## w-AlN, Zn(Al)-Ti(Al) pair, charge -1, spin 1/2, about Cs symmetry, nucleus: Al with 4 N at 1.85 to 1.90 Å, 3.19 Å from the atom with the most spin, mean of 2 alike
DD-PBE0 on HSE06 geometries results
remark: the isotropic part lacks core polarization
²⁷Al isotropic hyperfine coupling constant: 11.4 MHz
axial part b of the aluminum-27 hyperfine interaction (A∥ = A_iso + 2b): 0.96 MHz

## θ-Al2O3 [C2/m], N on O's site next to a vacancy of Al, charge +3, spin 1/2, on the Al site with 4 O at a mean 1.77 Å and the O site with 3 Al at a mean 1.83 Å, about Cs symmetry, nucleus: Al with 6 O at 1.82 to 2.17 Å, 3.08 Å from the atom with the most spin
DD-PBE0 on HSE06 geometries results
remark: the isotropic part lacks core polarization
²⁷Al isotropic hyperfine coupling constant: 4.41 MHz
axial part b of the aluminum-27 hyperfine interaction (A∥ = A_iso + 2b): 1.08 MHz